formula  space group  case  functional  remark  result
GaInO₄Zn  P2/m, #10  substitutional Fe impurity at the Ga site, Ga and Zn ordered in rows, charge 0, spin 5/2, about Cs symmetry, nucleus: O with 1 Fe at 1.97 Å and 3 In at 2.20 to 2.23 Å, 1.97 Å from the atom with the most spin  hybrid DFT (HSE06)  -  ¹⁷O hyperfine coupling (Axx + Ayy + Azz)/3 -12.7 MHz; ¹⁷O dipolar hyperfine coupling T (A∥ = a_iso + 2T) -2.28 MHz; oxygen-17 quadrupole coupling constant (QCC) -0.55 MHz; quadrupolar asymmetry parameter ηQ 0.25; Voronoi atomic spin population ρ 0.125 electrons; s-orbital spin population in the atom's PAW sphere 0.008 electrons
zircon-type HfO₄Si  -  O vacancy, charge +1, spin 1/2, about Cs symmetry, nucleus: O with 1 Si at 1.66 Å and 2 Hf at 2.14 to 2.26 Å, 3.88 Å from the atom with the most spin  PBEsol on HSE06 geometries  this charge is never the stable one  ¹⁷O hyperfine coupling (Axx + Ayy + Azz)/3 -7.24 MHz; ¹⁷O dipolar hyperfine coupling T (A∥ = a_iso + 2T) -1.50 MHz; Voronoi atomic spin population ρ 0.032 electrons
wurtzite OZn  P6₃mc, #186  Zn vacancy next to a substitutional F impurity at the O site, charge +1, spin 1, about Cs symmetry, nucleus: O with 4 Zn at 1.95 to 1.98 Å, 3.03 Å from the atom with the most spin, mean of 2 alike  PBEsol on HSE06 geometries  -  ¹⁷O hyperfine coupling (Axx + Ayy + Azz)/3 -0.29 MHz; ¹⁷O dipolar hyperfine coupling T (A∥ = a_iso + 2T) -2.83 MHz; oxygen-17 quadrupole coupling constant (QCC) -0.54 MHz; Voronoi atomic spin population ρ 0.039 electrons
c-In₂O₃  -  In vacancy next to a substitutional Ti impurity at the In site, charge -1, spin 1/2, on the In site with 6 O at a mean 2.18 Å and the In site with 6 O at a mean 2.19 Å, about C1 symmetry, nucleus: O with 3 In at 2.20 to 2.27 Å, with the most spin  r²SCAN on HSE06 geometries  this charge is never the stable one; in a test radical the isotropic part was over 25% off the all-electron value  ¹⁷O hyperfine coupling (Axx + Ayy + Azz)/3 -91.3 MHz; ¹⁷O dipolar hyperfine coupling T (A∥ = a_iso + 2T) -112 MHz
rutile O₂Ti  P4₂/mnm, #136  substitutional Ga impurity at the Ti site, charge 0, spin 1/2, about C1 symmetry, nucleus: O with 3 Ti at 1.93 to 2.02 Å, 2.75 Å from the atom with the most spin, mean of 2 alike  DD-PBE0 on HSE06 geometries  -  ¹⁷O hyperfine coupling (Axx + Ayy + Azz)/3 -5.36 MHz; ¹⁷O dipolar hyperfine coupling T (A∥ = a_iso + 2T) -5.87 MHz; oxygen-17 quadrupole coupling constant (QCC) 1.53 MHz; Voronoi atomic spin population ρ 0.034 electrons
theta-Al₂O₃  C2/m, #12  Al vacancy, charge +2, spin 3/2, on the Al site with 4 O at a mean 1.77 Å, about C1 symmetry, nucleus: O with 3 Al at 1.76 to 1.84 Å, 7.68 Å from the atom with the most spin  DD-PBE0 on HSE06 geometries  a lower, rearranged state exists; the state is in doubt; the ground state is unsure  ¹⁷O hyperfine coupling (Axx + Ayy + Azz)/3 -2.44 MHz; ¹⁷O dipolar hyperfine coupling T (A∥ = a_iso + 2T) -1.53 MHz; oxygen-17 quadrupole coupling constant (QCC) 4.09 MHz; Voronoi atomic spin population ρ 0.022 electrons
quartz (O₂Si)  P3₂21, #154  substitutional Mg impurity at the Si site next to a substitutional F impurity at the O site, charge 0, spin 1/2, about C1 symmetry, nucleus: O with 1 Si at 1.56 Å and 1 Mg at 1.82 Å, 3.16 Å from the atom with the most spin  PBEsol on HSE06 geometries  HSE06, which gave the structure, may spread the hole too far  ¹⁷O hyperfine coupling (Axx + Ayy + Azz)/3 -3.15 MHz; ¹⁷O dipolar hyperfine coupling T (A∥ = a_iso + 2T) -18.4 MHz; oxygen-17 quadrupole coupling constant (QCC) -1.73 MHz; Voronoi atomic spin population ρ 0.126 electrons
monoclinic HfO2  P21/c  interstitial Co, charge 0, spin 1/2, about C1 symmetry, nucleus: O with 1 Co at 2.01 Å and 3 Hf at 2.12 to 2.16 Å, 2.01 Å from the atom with the most spin  hybrid DFT (HSE06)  -  ¹⁷O hyperfine coupling (Axx + Ayy + Azz)/3 -15.3 MHz; ¹⁷O dipolar hyperfine coupling T (A∥ = a_iso + 2T) -4.47 MHz; oxygen-17 quadrupole coupling constant (QCC) -1.73 MHz; quadrupolar asymmetry parameter ηQ 0.67; Voronoi atomic spin population ρ 0.014 electrons; s-orbital spin population in the atom's PAW sphere 0.002 electrons
ordered Hf₀.₅Zr₀.₅O₂  Pc, #7  substitutional Cu impurity at the Hf site, polar orthorhombic phase, Hf and Zr in alternate (001) planes, charge 0, spin 3/2, about C1 symmetry, nucleus: O with 1 Cu at 1.96 Å and 2 Zr at 2.03 to 2.15 Å, 1.96 Å from the atom with the most spin  PBEsol on HSE06 geometries  a lower, rearranged state exists  ¹⁷O hyperfine coupling (Axx + Ayy + Azz)/3 -15.4 MHz; ¹⁷O dipolar hyperfine coupling T (A∥ = a_iso + 2T) -10.8 MHz; oxygen-17 quadrupole coupling constant (QCC) -4.74 MHz; Voronoi atomic spin population ρ 0.207 electrons
β-Ga₂O₃  C2/m, #12  O vacancy next to a substitutional N impurity at the O site, charge 0, spin 1/2, on the O site with 3 Ga at a mean 1.91 Å and the O site with 4 Ga at a mean 2.01 Å, about Cs symmetry, nucleus: O with 3 Ga at 1.84 to 1.95 Å, 3.25 Å from the atom with the most spin, mean of 2 alike  r²SCAN on HSE06 geometries  this charge is never the stable one; in a test radical the isotropic part was over 25% off the all-electron value  ¹⁷O hyperfine coupling (Axx + Ayy + Azz)/3 -15.0 MHz; ¹⁷O dipolar hyperfine coupling T (A∥ = a_iso + 2T) -2.18 MHz
tetragonal O₃SrTi  -  Ti vacancy, charge -1, spin 1/2, about C1 symmetry, nucleus: O with 2 Ti at 1.86 to 2.06 Å and 3 Sr at 2.70 to 2.84 Å, 2.9 Å from the atom with the most spin  hybrid DFT (HSE06)  this charge is never the stable one; the state is in doubt; some of the distortion may be the host's own  ¹⁷O hyperfine coupling (Axx + Ayy + Azz)/3 -4.78 MHz; ¹⁷O dipolar hyperfine coupling T (A∥ = a_iso + 2T) -2.96 MHz; oxygen-17 quadrupole coupling constant (QCC) 1.13 MHz; quadrupolar asymmetry parameter ηQ 0.69; Voronoi atomic spin population ρ 0.017 electrons; s-orbital spin population in the atom's PAW sphere 0.001 electrons
rutile SnO2  P42/mnm  Mg on Sn's site, charge 0, spin 1, about C2v symmetry, nucleus: O with 2 Sn at 2.03 Å and 1 Mg at 2.07 Å, 2.89 Å from the atom with the most spin, mean of 2 alike  r²SCAN on HSE06 geometries  in a test radical the isotropic part was over 25% off the all-electron value  ¹⁷O hyperfine coupling (Axx + Ayy + Azz)/3 -5.41 MHz; ¹⁷O dipolar hyperfine coupling T (A∥ = a_iso + 2T) -4.89 MHz
hexagonal La₂O₃  -  H interstitial defect next to an O vacancy, charge -2, spin 3/2, on the O site with 4 La at a mean 2.39 Å, about C3v symmetry, nucleus: O with 4 La at 2.31 to 2.46 Å, 2.41 Å from the atom with the most spin, mean of 3 alike  PBEsol on HSE06 geometries  the ground state is unsure  ¹⁷O hyperfine coupling (Axx + Ayy + Azz)/3 -0.01 MHz; ¹⁷O dipolar hyperfine coupling T (A∥ = a_iso + 2T) 0.91 MHz; Voronoi atomic spin population ρ 0.125 electrons
monoclinic ZrO2  P21/c  Fe on Zr's site, charge -1, spin 5/2, about C1 symmetry, nucleus: O with 2 Zr at 2.03 to 2.04 Å and 1 Fe at 2.05 Å, 2.05 Å from the atom with the most spin  DD-PBE0 on HSE06 geometries  -  ¹⁷O hyperfine coupling (Axx + Ayy + Azz)/3 -11.2 MHz; ¹⁷O dipolar hyperfine coupling T (A∥ = a_iso + 2T) -3.59 MHz; oxygen-17 quadrupole coupling constant (QCC) -1.17 MHz; Voronoi atomic spin population ρ 0.125 electrons
Si2N2O  Cmc21  B on Si's site next to a vacancy of N, charge -1, spin 1/2, about C1 symmetry, nucleus: O with 2 Si at 1.61 to 1.65 Å, 4.71 Å from the atom with the most spin  DD-PBE0 on HSE06 geometries  this charge is never the stable one  ¹⁷O hyperfine coupling (Axx + Ayy + Azz)/3 -38.3 MHz; ¹⁷O dipolar hyperfine coupling T (A∥ = a_iso + 2T) -5.21 MHz; oxygen-17 quadrupole coupling constant (QCC) -4.96 MHz; Voronoi atomic spin population ρ 0.036 electrons
rock-salt MgO  -  substitutional P impurity at the O site, charge +1, spin 1, about D3d symmetry, nucleus: O with 6 Mg at 2.08 to 2.10 Å, 5.95 Å from the atom with the most spin, mean of 6 alike  PBEsol on HSE06 geometries  -  ¹⁷O hyperfine coupling (Axx + Ayy + Azz)/3 -0.43 MHz; ¹⁷O dipolar hyperfine coupling T (A∥ = a_iso + 2T) -0.45 MHz; oxygen-17 quadrupole coupling constant (QCC) 0.06 MHz; Voronoi atomic spin population ρ 0.005 electrons
β-N₄Si₃  P6₃/m, #176  O interstitial defect next to a substitutional C impurity at the N site, charge +2, spin 1/2, on the N site with 3 Si at a mean 1.73 Å, about C1 symmetry, nucleus: O with 1 C at 1.38 Å and 2 Si at 1.78 to 1.81 Å, part of the defect, 1.38 Å from the atom with the most spin  PBEsol on HSE06 geometries  -  ¹⁷O hyperfine coupling (Axx + Ayy + Azz)/3 -3.82 MHz; ¹⁷O dipolar hyperfine coupling T (A∥ = a_iso + 2T) -9.12 MHz; oxygen-17 quadrupole coupling constant (QCC) 8.86 MHz; Voronoi atomic spin population ρ 0.051 electrons
C-type O₃Y₂  -  substitutional N impurity at the O site, charge +3, spin 1, about C1 symmetry, nucleus: O with 4 Y at 2.24 to 2.35 Å, 2.94 Å from the atom with the most spin  PBEsol on HSE06 geometries  this charge is never the stable one  ¹⁷O hyperfine coupling (Axx + Ayy + Azz)/3 -0.96 MHz; ¹⁷O dipolar hyperfine coupling T (A∥ = a_iso + 2T) -1.72 MHz; oxygen-17 quadrupole coupling constant (QCC) -0.89 MHz; Voronoi atomic spin population ρ 0.019 electrons